First-principles data

We ran HSE06 on Ba3Bi2S8 [P-3m1] and found that its density is 4.621 g/cm³, its mean distance to the nearest neighbour is 2.568 Å, its lattice constant a is 7.041 Å, its lattice constant c is 9.092 Å and its mean distance from Bi to its 4 nearest neighbours is 2.404 Å.
When LuScNiGa [I4/mmm] is calculated with r2SCAN, the density is 7.894 g/cm³, the mean distance to the nearest neighbour is 2.831 Å, the lattice constant a is 4.650 Å, the lattice constant c is 13.55 Å, the mean distance from Sc to its 14 nearest neighbours is 3.064 Å and the mean distance from Lu to its 14 nearest neighbours is 3.074 Å.
When Sc₂Mn₃Zn₃Cd [Cm] is calculated with r2SCAN, the density is 6.945 g/cm³, the mean distance to the nearest neighbour is 2.579 Å, the lattice constant a is 8.457 Å, the lattice constant b is 4.799 Å, the lattice constant c is 7.822 Å and the β of the conventional cell is 122.0 °.
When stannite Ag₂ZnSnS₄ is calculated with r2SCAN, the density is 4.783 g/cm³, the mean distance to the nearest neighbour is 2.411 Å, the lattice constant a is 5.482 Å, the lattice constant c is 12.20 Å and the mean distance from Ag to its 4 nearest neighbours is 2.548 Å. As measured, it has a = 5.786, c = 10.829 Å (pirquitasite, stannite type). As measured, Ag2ZnSnS4 (pirquitasite, I-4) has a density of 4.822 g/cm³ (calculated from X-ray cell, X-ray diffraction).
We ran PBEsol on Mn3FeCoPd2Ni [C2/m] and found that its density is 8.832 g/cm³, its mean distance to the nearest neighbour is 2.554 Å, its lattice constant a is 6.005 Å, its lattice constant b is 8.322 Å, its lattice constant c is 5.108 Å and its β of the conventional cell is 125.7 °.
We ran PBEsol on Mn₂AlZn [P4/mmm] and found that its density is 6.712 g/cm³, its mean distance to the nearest neighbour is 2.533 Å, its mean distance from Al to its 8 nearest neighbours is 2.533 Å and its mean distance from Zn to its 8 nearest neighbours is 2.533 Å.
When La₃ScH₄I₈ [Imm2] is calculated with HSE06+D3, the density is 5.313 g/cm³, the mean distance to the nearest neighbour is 2.721 Å, the lattice constant a is 4.115 Å, the lattice constant b is 31.62 Å, the lattice constant c is 7.115 Å and the mean distance from La to its 3 nearest neighbours is 2.413 Å.
When Mn₇FeB₈ [Cm] is calculated with PBEsol, the density is 6.786 g/cm³, the mean distance to the nearest neighbour is 1.967 Å, the lattice constant a is 8.128 Å, the lattice constant b is 5.923 Å, the lattice constant c is 5.357 Å and the β of the conventional cell is 90.01 °.